| Formula | Symmetry | Case | Functional | Remark | Result |
|---|---|---|---|---|---|
| KNa$_{2}$SrPd$_{6}$B$_{2}$ | P6/mmm, no. 191 | face: (0 0 1) | r2SCAN | - | area-averaged γ of the equilibrium crystal shape (ECS) 0.67 J/m2; equilibrium crystal shape (ECS) flatness 1.96; elongation of the equilibrium crystal shape 1; sphericity Ψ of the equilibrium particle shape 0.87; ΔE$_{f}$ (5 nm particle) -0.268 eV per atom; area fraction of {0001} facets in the Wulff shape 38 % |
| In3Ga5O12 | Ia-3d | - | r2SCAN | - | net magnetic moment μ 0.00 μB per atom |
| TaReO$_{6}$ (tantalum rhenium oxide) | Pc, no. 7 | Ag$_\text{i}$ | r2SCAN | may include the filling of a band | binding energy for single-Ag insertion -0.11 eV |
| Ca$_{2}$BN$_{2}$H | Pnma, no. 62 | - | DD-r²SCANH | - | theoretical VBM–CBM gap 4.86 eV |
| K4Cu2Te2S | Pbcn | - | HSE06 | - | theoretical VBM–CBM gap 2.77 eV |
| Ba6Zn6Ge6O23(O2) | P1 | - | r2SCAN | - | volume per atom 15.6 Å^3/atom |
| Sr$_{8}$Hf$_{3}$Ge$_{5}$O$_{24}$(211) surface | Pm$\bar{3}$m, no. 221 | - | r2SCAN | - | surface energy σ 1.63 J/m2 |
| monoclinic indium vanadate(110) surface | C2/m, no. 12 | - | r²SCAN+rVV10 | - | ionization potential 7.09 eV |
| D022 tantalum trialuminide | - | - | r2SCAN | - | spin polarization of the current (negative for minority spin) 0.00 %; minimum plasma energy ħω_p over all directions 1.88 eV; plasma frequency maximized over polarization directions 1.95 eV; bulk resistivity times mean free path, ρ$_{0λ}$ 58.5 10⁻¹⁶ Ω m²; best-axis resistivity scaling figure of merit ρ$_{0}$ × λ 50.1 10⁻¹⁶ Ω m²; resistivity × electron MFP, worst axis 63.9 10⁻¹⁶ Ω m² |
| Hf12Co15Al32 | P4/mmm | - | r2SCAN | - | largest atom-resolved magnetic moment 0.65 μB; magnetization 0.08 T; magnitude of the spin polarisation of the Fermi-level density of states 33 % |
| Cs$_{12}$Ag$_{5}$BiCuV$_{5}$Te$_{24}$ | P1, no. 1 | - | r²SCAN+rVV10 | - | D$_{calc}$ 5.08 g cm⁻³; energy relative to competing phases 42 meV atom⁻¹; atomisation energy per atom 3.15 eV per atom |
| Zr$_{3}$SiC$_{2}$(10$\bar{1}$1) surface | P6$_{3}$/mmc, no. 194 | - | r2SCAN | - | surface energy σ 2.10 J/m2 |
| CaSnTeSe | P4/mmm, no. 123 | - | r²SCAN+rVV10 | - | volume per atom 29.4 Å^3/atom |
| KPd$_{4}$CdB$_{2}$ (potassium palladium cadmium boride) | I$\bar{4}$2m, no. 121 | - | PBEsol | - | theoretical VBM–CBM gap 0.00 eV |
| half-Heusler MnCoSb | - | - | r2SCAN | - | volume per atom 16.7 Å^3/atom |
| Li$_{8}$Ag$_{32}$AuF$_{39}$ (lithium silver gold fluoride) | P4, no. 75 | - | r2SCAN | - | volume per atom 13.1 Å^3/atom |
| Ag$_{2}$HgSiSe$_{2}$S$_{2}$ | C2, no. 5 | - | r2SCAN | - | optical dielectric constant calculated with r2SCAN 7.64 |
| NaTaW3O12 | C2/c | - | HSE06 | - | net magnetic moment μ 0.00 μB per atom |
| NaYSn | P-62m | - | r2SCAN | - | volume per atom 27.3 Å^3/atom |
| K$_{2}$CdO$_{2}$ (potassium cadmium oxide) | Pbcn, no. 60 | (100) surface | r²SCAN+rVV10 | - | surface energy σ 0.51 J/m2 |
| Sc$_{6}$Mg$_{2}$B$_{8}$F | P3m1, no. 156 | - | r2SCAN | - | volume per atom 13.0 Å^3/atom |
| TiO(SeO4) | P4/n | (101) surface | r²SCAN+U+rVV10 | - | surface energy σ 0.71 J/m2 |
| Li$_{6}$Ca$_{2}$Rh$_{6}$As$_{7}$ (lithium calcium rhodium arsenide) | P$\bar{6}$, no. 174 | - | r²SCAN+rVV10 | - | D$_{calc}$ 6.35 g cm⁻³; energy relative to competing phases 82 meV atom⁻¹; atomisation energy per atom 4.11 eV per atom; DOS(E$_{F}$) 0.52 per eV per atom |
| intermetallic LaPrNi$_{8}$Ru$_{2}$(001) surface | Pmma, no. 51 | - | r2SCAN | - | surface energy σ 1.78 J/m2 |